First-principles data

[GGA-PBE] CdAg₂(001) surface (#71), 18.0-Å-thick slab: vacuum work function = 4.1 eV
[GGA-PBEsol] Ga₃In₃S₃Te₂Se, two-dimensional structure: mean nearest-neighbour distance = 2.524 Å, thickness between the outermost atoms = 5.119 Å, unit-cell edge length a = 6.753 Å, average distance d_avg from Se to the 3 nearest atoms = 2.457 Å, average distance d_avg from Te to the 3 nearest atoms = 2.647 Å
[PBEsol+D3(BJ)] SnGeO₄(100) surface (#31), 7.7-Å-thick slab (remark: doubtful: it includes the strain energy of another functional's geometry): specific surface energy = 2.2 J/m2
[r²SCAN] W2MoS5Te (Cm), neutral S interstitial, 27-atom cell, from the pure elements (remark: doubtful: it includes the strain energy of another functional's geometry): defect formation energy = 2.8 eV
[HSE06@PBE] antifluorite Li2S (Fm-3m), (110) surface, 10.1 Å film: ionization energy = 6.1 eV
[r²SCAN] SnCdCu₂O₄ (#149), neutral O vacancy (4-fold site), 24-atom cell, chemical potentials of the pure elements (remark: doubtful: it includes the strain energy of another functional's geometry): defect formation energy = 3.6 eV
[CHGNet 0.3.0 (machine-learned potential)] Al₃As₂Sb(11-20) surface (#156), 6.2-Å-thick slab: specific surface energy = 0.4 J/m2
[GGA-PBE] MgZn (C2/m): unit-cell edge length a = 10.32 Å, lattice constant b = 3.054 Å, unit-cell edge length c = 4.917 Å, density = 4.081 g/cm^3, mean nearest-neighbour distance = 2.789 Å, interaxial angle β in the conventional cell = 109.6 deg
[GGA-PBEsol] epsilon-dititanium nitride (#136): DOS within ~0.4 eV of EF = 0.521 states/eV per atom
[LDA] rock-salt titanium carbide, neutral native C interstitial, 32-atom host supercell, Ti-rich regime (remark: doubtful: it includes the strain energy of another functional's geometry): defect formation energy = 4.6 eV
[GGA-PBE] Zn₅HgS₅Te (#156), neutral S vacancy (site 1 of 5), 36-site supercell: average displacement of first-nearest-neighbor atoms away from the defect site = -0.034 Å, largest displacement magnitude among host-lattice atoms = 0.772 Å
[r²SCAN] HfTi2VO8 (Cmm2), Cr substituting for Ti (site 2 of 2), 1 in 4: substitutional energy = 2.9 eV
[GGA-PBEsol] AlCuTi₂ (#65): unit-cell edge length a = 5.323 Å, lattice constant b = 7.720 Å, unit-cell edge length c = 2.864 Å
[HSE06@PBE] Al₄P₃As (#38), neutral P antisite on the As site, (001)-oriented, in-plane biaxial strain of -1.2%, supercell size 32 atoms: computed largest Eg near the Fermi energy = 1.968 eV, computed highest occupied to lowest unoccupied eigenvalue gap = 1.968 eV
[SCAN] Sn₂GeSe₆ (#12), two-dimensional structure, 1 monolayer: computed energy gap = 0.6 eV
[GGA-PBEsol] NiAs-type VP (P63/mmc): unit-cell edge length a = 3.083 Å, unit-cell edge length c = 6.252 Å, density = 5.285 g/cm^3, mean nearest-neighbour distance = 2.369 Å, minimum atomic pair distance r_min = 2.369 Å; vs observed: a = 3.18, c = 6.22 Å (NiAs type), density = 5 g/cm³ (specific gravity)
[HSE03] α-sodium disulfide: computed largest Eg near the Fermi energy = 1.698 eV, computed highest occupied to lowest unoccupied eigenvalue gap = 1.698 eV
[PBE+D3(BJ)] Cd₂I₃Cl (#166), two-dimensional structure, 1 monolayer: electron affinity = 4.0 eV
[GGA-PBEsol] MnLaSi₂ (#63), Ba-for-La substitution, (010)-oriented, in-plane biaxial strain of -1%, 1 of 8 sites doped (remark: doubtful): substitutional energy = 1.9 eV
[LDA] Bi₂Te₂Se (#166), two-dimensional structure, 2-layer slab: electron affinity = 4.8 eV
[GGA-PBE] HfZrO4 (I41/a): computed energy gap = 4.3 eV
[GGA-PBEsol] lanthanum tantalate (LaTaO₄) (#119), (100) slab, 6.0-Å-thick slab: ionization energy = 5.3 eV
[GGA-PBE] Mg2ZnO3 (Immm), As substituting for O (site 1 of 2), 6.67% As: total spin moment ms of the cell = 1 μ_B, largest single-site spin moment (m_max) = 0.261 μ_B
[SevenNet-l3i5 (machine-learned potential)] In₄S₅Se (#5) (remark: without LO-TO splitting): highest Γ-point phonon frequency = 306 1/cm
[PBEsol+D3] Al₂InBP₄ (#156) (remark: doubtful: the gap is so narrow that the bands may be crossed or inverted): computed energy gap = 0.1 eV
[GGA-PBEsol] silver plumbite (Ag₂PbO₂) (#15): computed largest Eg near the Fermi energy = 1.235 eV, computed highest occupied to lowest unoccupied eigenvalue gap = 1.235 eV
[GGA-PBE] HgCd₂Cl₆, two-dimensional structure: ionization energy = 7.7 eV
[LDA] MoSeTe (#186), two-dimensional structure, 2-layer slab: cleaving energy = 0.3 J/m2
[PBE+D3(BJ)] α-MgCl2 (R-3m), neutral Cl vacancy, 36-atom cell: average displacement of first-nearest-neighbor atoms away from the defect site = -0.050 Å, largest displacement magnitude among host-lattice atoms = 0.079 Å
[PBE+D3(BJ)] TiZrHfSe₆ (#156): formation energy from the elements = -1.2 eV atom⁻¹
[GGA-PBEsol] SnMn₃(0001) surface (#194), 6.4-Å-thick slab: DOS within ~0.2 eV of EF = 1.351 states/eV per atom, spin polarization near EF = -2.43 %, largest single-site spin moment (m_max) = 2.359 μ_B
[LDA] MoSi7C8 (R3m): DOS within ~0.4 eV of EF = 0.122 states/eV per atom